Simulation summary

DFT (r2SCAN) run on InHf3N2 [P63/mmc] finished: principal EFG component Vzz at the In site = -21.1 ×10²¹ V/m², In quadrupolar asymmetry parameter ηQ = 0.00, magnitude of e²qQ/h at the In site = 393 MHz, maximum indium nuclear quadrupole resonance (NQR) frequency = 65.5 MHz, principal EFG component Vzz at the N site = -0.32 ×10²¹ V/m², N quadrupolar asymmetry parameter ηQ = 0.00
DFT (r2SCAN) run on RhAlCdS4 [P4122] finished: principal EFG component Vzz at the Rh site = 0.71 ×10²¹ V/m², Rh quadrupolar asymmetry parameter ηQ = 0.25
DFT (r2SCAN) run on IrPd2Te4 [C2/m] finished: principal EFG component Vzz at the Pd site = 1.66 ×10²¹ V/m², Pd quadrupolar asymmetry parameter ηQ = 0.22, magnitude of e²qQ/h at the Pd site = 26.5 MHz, maximum palladium nuclear quadrupole resonance (NQR) frequency = 7.87 MHz
DFT (r2SCAN) run on MnCr2V8 [C2/m] finished: principal EFG component Vzz at the Cr site = -0.49 ×10²¹ V/m², Cr quadrupolar asymmetry parameter ηQ = 0.98, magnitude of e²qQ/h at the Cr site = 1.77 MHz, maximum chromium nuclear quadrupole resonance (NQR) frequency = 1.01 MHz, principal EFG component Vzz at the Mn site = 0.37 ×10²¹ V/m², Mn quadrupolar asymmetry parameter ηQ = 0.81
DFT (r2SCAN) run on Pd2BaAs2 [P4/nmm] finished: principal EFG component Vzz at the Ba site = -0.61 ×10²¹ V/m², Ba quadrupolar asymmetry parameter ηQ = 0.00, magnitude of e²qQ/h at the Ba site = 3.45 MHz, maximum barium nuclear quadrupole resonance (NQR) frequency = 1.73 MHz
r2SCAN+rVV10 run on ThK3Cl7 [Cm] finished: principal EFG component Vzz at the Th site = 4.40 ×10²¹ V/m², Th quadrupolar asymmetry parameter ηQ = 0.09, magnitude of e²qQ/h at the Th site = 331 MHz, maximum thorium nuclear quadrupole resonance (NQR) frequency = 99.2 MHz
r2SCAN+rVV10 run on HfI2Cl2 [P2/c] finished: principal EFG component Vzz at the Hf site = 3.16 ×10²¹ V/m², Hf quadrupolar asymmetry parameter ηQ = 0.65, magnitude of e²qQ/h at the Hf site = 257 MHz, maximum hafnium nuclear quadrupole resonance (NQR) frequency = 52.6 MHz, principal EFG component Vzz at the I site = 18.3 ×10²¹ V/m², I quadrupolar asymmetry parameter ηQ = 0.51
DFT (r2SCAN) run on Pt6Fe5V [Cmmm] finished: principal EFG component Vzz at the V site = -1.09 ×10²¹ V/m², V quadrupolar asymmetry parameter ηQ = 0.40, magnitude of e²qQ/h at the V site = 1.37 MHz, maximum vanadium nuclear quadrupole resonance (NQR) frequency = 0.288 MHz
DFT (r2SCAN) run on Sr2Zn15In2 [R-3m] finished: principal EFG component Vzz at the Sr site = 0.25 ×10²¹ V/m², Sr quadrupolar asymmetry parameter ηQ = 0.00, magnitude of e²qQ/h at the Sr site = 1.86 MHz, maximum strontium nuclear quadrupole resonance (NQR) frequency = 0.311 MHz, principal EFG component Vzz at the In site = -7.30 ×10²¹ V/m², In quadrupolar asymmetry parameter ηQ = 0.00
r2SCAN+rVV10 run on VTlK2Te4 [I-42m] finished: principal EFG component Vzz at the K site = -1.76 ×10²¹ V/m², K quadrupolar asymmetry parameter ηQ = 0.12, magnitude of e²qQ/h at the K site = 2.56 MHz, maximum potassium nuclear quadrupole resonance (NQR) frequency = 1.28 MHz, principal EFG component Vzz at the Tl site = -9.85 ×10²¹ V/m², Tl quadrupolar asymmetry parameter ηQ = 0.00
r2SCAN+rVV10 run on Co2AsTe2 [P63/mmc] finished: principal EFG component Vzz at the Co site = 0.38 ×10²¹ V/m², Co quadrupolar asymmetry parameter ηQ = 0.00, magnitude of e²qQ/h at the Co site = 3.88 MHz, maximum cobalt nuclear quadrupole resonance (NQR) frequency = 0.831 MHz, principal EFG component Vzz at the As site = 9.98 ×10²¹ V/m², As quadrupolar asymmetry parameter ηQ = 0.00
DFT (r2SCAN) run on PdLaGe3 [P2/m] finished: principal EFG component Vzz at the La site = -1.91 ×10²¹ V/m², La quadrupolar asymmetry parameter ηQ = 0.50, magnitude of e²qQ/h at the La site = 9.53 MHz, maximum lanthanum nuclear quadrupole resonance (NQR) frequency = 1.99 MHz, principal EFG component Vzz at the Pd site = -4.94 ×10²¹ V/m², Pd quadrupolar asymmetry parameter ηQ = 0.03
DFT (r2SCAN) run on Pt3In2Ge [Cmcm] finished: principal EFG component Vzz at the In site = -10.0 ×10²¹ V/m², In quadrupolar asymmetry parameter ηQ = 0.33, magnitude of e²qQ/h at the In site = 188 MHz, maximum indium nuclear quadrupole resonance (NQR) frequency = 31.0 MHz, principal EFG component Vzz at the Ge site = 5.90 ×10²¹ V/m², Ge quadrupolar asymmetry parameter ηQ = 0.68
r2SCAN+U run on SnFe2MgO6 [R3] finished: principal EFG component Vzz at the Mg site = 0.53 ×10²¹ V/m², Mg quadrupolar asymmetry parameter ηQ = 0.00, magnitude of e²qQ/h at the Mg site = 2.55 MHz, maximum magnesium nuclear quadrupole resonance (NQR) frequency = 0.766 MHz, principal EFG component Vzz at the Sn site = 3.17 ×10²¹ V/m², Sn quadrupolar asymmetry parameter ηQ = 0.00
DFT (r2SCAN) run on BaPtZn3 [Imma] finished: principal EFG component Vzz at the Ba site = -3.38 ×10²¹ V/m², Ba quadrupolar asymmetry parameter ηQ = 0.70, magnitude of e²qQ/h at the Ba site = 19.3 MHz, maximum barium nuclear quadrupole resonance (NQR) frequency = 10.4 MHz
DFT (r2SCAN) run on Pt2RhRu [P4mm] finished: principal EFG component Vzz at the Ru site = -1.94 ×10²¹ V/m², Ru quadrupolar asymmetry parameter ηQ = 0.00, magnitude of e²qQ/h at the Ru site = 21.5 MHz, maximum ruthenium nuclear quadrupole resonance (NQR) frequency = 6.46 MHz, principal EFG component Vzz at the Rh site = -1.38 ×10²¹ V/m², Rh quadrupolar asymmetry parameter ηQ = 0.00
r2SCAN+rVV10 run on Sr2GeP2 [P21/c] finished: principal EFG component Vzz at the Ge site = 11.5 ×10²¹ V/m², Ge quadrupolar asymmetry parameter ηQ = 0.45, magnitude of e²qQ/h at the Ge site = 54.5 MHz, maximum germanium nuclear quadrupole resonance (NQR) frequency = 8.92 MHz
r2SCAN+U run on W2CrYO8 [P2/c] finished: principal EFG component Vzz at the Y site = -9.75 ×10²¹ V/m², Y quadrupolar asymmetry parameter ηQ = 0.67, principal EFG component Vzz at the Cr site = -6.30 ×10²¹ V/m², Cr quadrupolar asymmetry parameter ηQ = 0.16, magnitude of e²qQ/h at the Cr site = 22.8 MHz, maximum chromium nuclear quadrupole resonance (NQR) frequency = 11.5 MHz
r2SCAN+rVV10 run on LiB2N2H11 [P21/c] finished: principal EFG component Vzz at the Li site = -0.24 ×10²¹ V/m², Li quadrupolar asymmetry parameter ηQ = 0.27, magnitude of e²qQ/h at the Li site = 0.234 MHz, maximum lithium nuclear quadrupole resonance (NQR) frequency = 0.118 MHz
DFT (r2SCAN) run on Y2Zn [Pnma] finished: principal EFG component Vzz at the Zn site = -2.44 ×10²¹ V/m², Zn quadrupolar asymmetry parameter ηQ = 0.90, magnitude of e²qQ/h at the Zn site = 7.21 MHz, maximum zinc nuclear quadrupole resonance (NQR) frequency = 1.94 MHz
r2SCAN+U run on Fe3MnBi4O12 [P1] finished: principal EFG component Vzz at the Mn site = -4.25 ×10²¹ V/m², Mn quadrupolar asymmetry parameter ηQ = 0.24, magnitude of e²qQ/h at the Mn site = 33.9 MHz, maximum manganese nuclear quadrupole resonance (NQR) frequency = 10.0 MHz
DFT (r2SCAN) run on Ga2Co4Nb3 [P-3m1] finished: principal EFG component Vzz at the Ga site = -1.11 ×10²¹ V/m², Ga quadrupolar asymmetry parameter ηQ = 0.00, magnitude of e²qQ/h at the Ga site = 4.60 MHz, maximum gallium nuclear quadrupole resonance (NQR) frequency = 2.30 MHz
DFT (r2SCAN) run on beta-AlLi5O4 finished: principal EFG component Vzz at the Al site = 0.87 ×10²¹ V/m², Al quadrupolar asymmetry parameter ηQ = 0.63, magnitude of e²qQ/h at the Al site = 3.09 MHz, maximum aluminum nuclear quadrupole resonance (NQR) frequency = 0.868 MHz
r2SCAN+U run on MoSnMnO6 [P42nm] finished: principal EFG component Vzz at the Mn site = 5.79 ×10²¹ V/m², Mn quadrupolar asymmetry parameter ηQ = 0.06, magnitude of e²qQ/h at the Mn site = 46.2 MHz, maximum manganese nuclear quadrupole resonance (NQR) frequency = 13.8 MHz, principal EFG component Vzz at the Sn site = -8.92 ×10²¹ V/m², Sn quadrupolar asymmetry parameter ηQ = 0.93
DFT (r2SCAN) run on CuNi4Ti [F-43m] finished: principal EFG component Vzz at the Ti site = 0.00 ×10²¹ V/m², principal EFG component Vzz at the Ni site = -2.03 ×10²¹ V/m², Ni quadrupolar asymmetry parameter ηQ = 0.00, magnitude of e²qQ/h at the Ni site = 7.95 MHz, maximum nickel nuclear quadrupole resonance (NQR) frequency = 3.97 MHz, principal EFG component Vzz at the Cu site = 0.00 ×10²¹ V/m²
DFT (r2SCAN) run on Pd3BaSb [Imma] finished: principal EFG component Vzz at the Ba site = 5.29 ×10²¹ V/m², Ba quadrupolar asymmetry parameter ηQ = 0.38, magnitude of e²qQ/h at the Ba site = 30.2 MHz, maximum barium nuclear quadrupole resonance (NQR) frequency = 15.5 MHz, principal EFG component Vzz at the Sb site = 10.8 ×10²¹ V/m², Sb quadrupolar asymmetry parameter ηQ = 0.23
r2SCAN+U run on GaCu2GdSr2O7 [Ima2] finished: principal EFG component Vzz at the Ga site = -9.24 ×10²¹ V/m², Ga quadrupolar asymmetry parameter ηQ = 0.17, magnitude of e²qQ/h at the Ga site = 38.2 MHz, maximum gallium nuclear quadrupole resonance (NQR) frequency = 19.2 MHz
DFT (r2SCAN) run on CoFe2P [I-4] finished: principal EFG component Vzz at the Co site = 3.33 ×10²¹ V/m², Co quadrupolar asymmetry parameter ηQ = 0.26, magnitude of e²qQ/h at the Co site = 33.8 MHz, maximum cobalt nuclear quadrupole resonance (NQR) frequency = 7.20 MHz, principal EFG component Vzz at the P site = -1.40 ×10²¹ V/m², P quadrupolar asymmetry parameter ηQ = 0.83
DFT (r2SCAN) run on Sr3Pd2Al9 [Immm] finished: principal EFG component Vzz at the Pd site = 4.33 ×10²¹ V/m², Pd quadrupolar asymmetry parameter ηQ = 0.44, magnitude of e²qQ/h at the Pd site = 69.1 MHz, maximum palladium nuclear quadrupole resonance (NQR) frequency = 20.0 MHz
DFT (r2SCAN) run on Pd4Sr3Ge4 [I-43m] finished: principal EFG component Vzz at the Sr site = -12.1 ×10²¹ V/m², Sr quadrupolar asymmetry parameter ηQ = 0.00, magnitude of e²qQ/h at the Sr site = 89.2 MHz, maximum strontium nuclear quadrupole resonance (NQR) frequency = 14.9 MHz, principal EFG component Vzz at the Pd site = 1.15 ×10²¹ V/m², Pd quadrupolar asymmetry parameter ηQ = 0.00
r2SCAN+rVV10 run on Ra4SbBr4 [C2/m] finished: principal EFG component Vzz at the Sb site = 3.68 ×10²¹ V/m², Sb quadrupolar asymmetry parameter ηQ = 0.98, magnitude of e²qQ/h at the Sb site = 48.4 MHz, maximum antimony nuclear quadrupole resonance (NQR) frequency = 12.8 MHz
DFT (r2SCAN) run on AlGa3In [C2/m] finished: principal EFG component Vzz at the In site = -3.77 ×10²¹ V/m², In quadrupolar asymmetry parameter ηQ = 0.96, magnitude of e²qQ/h at the In site = 70.3 MHz, maximum indium nuclear quadrupole resonance (NQR) frequency = 10.8 MHz, principal EFG component Vzz at the Al site = -1.14 ×10²¹ V/m², Al quadrupolar asymmetry parameter ηQ = 0.27